formula	symmetry	method	volume [Å³ per atom]
HfZrS4	C2/m	MACE-MPA-0+D3(BJ) (machine-learned potential)	22